First-principles data

[PBEsol] Li4As3PSe8 (Cm): mean distance from As to its 3 nearest neighbours = 2.504 Å, mean distance from P to its 3 nearest neighbours = 2.353 Å